Ni4Co5Rh (#1), palladium-for-nickel substitution (PdNi) (site 2 of 4), substitution level 1/12 by r2SCAN -> substitution energy 0.27 eV
CuPt2 (#156), palladium-for-platinum substitution (PdPt) (site 1 of 4), substitution level 1/24 by r2SCAN+D3(BJ)-ATM -> substitution energy 0.03 eV
Cu5Ag3 (#99), nickel-for-silver substitution (NiAg) (site 2 of 3), substitution level 1/12 by r2SCAN -> substitution energy 0.16 eV
Ca5Ge3O (#69), cobalt-for-germanium substitution (CoGe) (8-fold site), substitution level 1/12 by PBEsol -> substitution energy 3.29 eV
AlGaPAs (#25), zinc-for-aluminum substitution (ZnAl), substitution level 1/8 by vdW-DF (remark: doubtful: it includes the strain energy of another functional's geometry) -> substitution energy 1.35 eV
GeSi11 (#146), nitrogen-for-germanium substitution (NGe), substitution level 1/4 by PBEsol -> substitution energy 0.88 eV
HfRb4Te4 (#121), phosphorus-for-tellurium substitution (PTe), substitution level 1/16 by r2SCAN -> substitution energy 2.31 eV
L12 Pt3Sn (Pm-3m), Ca substituting for Sn, 1 in 8 by PBEsol -> substitution energy -0.85 eV
Ga7BAs4Sb4 (Amm2), Se substituting for As (site 1 of 3), 1 in 8 by LDA (remark: doubtful: it includes the strain energy of another functional's geometry) -> substitution energy 0.20 eV
Cd2Zn3Te5 (Cm), Cu substituting for Cd (site 2 of 2), 1 in 6 by r2SCAN+D3(BJ) -> substitution energy 1.37 eV
molybdenum (Mo), substitutional palladium dopant (PdMo), substitution level 1/32 by PBEsol (remark: doubtful) -> substitution energy 0.78 eV
tantalum diboride (TaB2) (#164), lutetium-for-tantalum substitution (LuTa), substitution level 1/18 by r2SCAN (remark: doubtful) -> substitution energy -1.22 eV
Ta2Ba2O7 (#63), potassium-for-barium substitution (KBa) (12-fold site), substitution level 1/8 by r2SCAN -> substitution energy 4.80 eV
Ti5Ni4P4 (P-1), Pt substituting for Ni, 1 in 8 by BEEF-vdW (remark: doubtful: it includes the strain energy of another functional's geometry) -> substitution energy 0.36 eV
Al4AuPd3Ca2 (#115), sodium-for-calcium substitution (NaCa), substitution level 1/8 by PBEsol -> substitution energy 1.44 eV
Ge6Si5C (Pmm2), In substituting for Si (site 2 of 5), 1 in 20 by LDA (remark: doubtful: it includes the strain energy of another functional's geometry) -> substitution energy 0.15 eV
SnIr (#164), antimony-for-iridium substitution (SbIr), substitution level 1/18 by r2SCAN (remark: doubtful) -> substitution energy 1.61 eV
AgCa2Si3 (#69), tin-for-silicon substitution (SnSi) (site 2 of 2), substitution level 1/12 by r2SCAN+SOC (remark: doubtful: it includes the strain energy of another functional's geometry) -> substitution energy 0.49 eV
Sc2CrIr5B2 (P4/mbm), Ga substituting for B, 1 in 8 by r2SCAN -> substitution energy 1.68 eV
chalcopyrite zinc silicon phosphide (#122), iron-for-silicon substitution (FeSi), substitution level 1/8 by r2SCAN -> substitution energy 2.01 eV
Cd2Zn2Se3Te (R3m), Cu substituting for Cd (site 1 of 2), 1 in 8 by HSE06 (remark: doubtful: it includes the strain energy of another functional's geometry) -> substitution energy 1.76 eV
Cu2RhBa (#160), cesium-for-barium substitution (CsBa), substitution level 1/8 by r2SCAN+D3(BJ)-ATM -> substitution energy 1.80 eV
Pt2Y3Si3 (#63), arsenic-for-silicon substitution (AsSi) (9-fold site), substitution level 1/18 by SOGGA11 (remark: doubtful: it includes the strain energy of another functional's geometry) -> substitution energy -0.87 eV
rock salt tin selenide (#225), yttrium-for-tin substitution (YSn), substitution level 1/16 by HSE06 (remark: doubtful) -> substitution energy -3.36 eV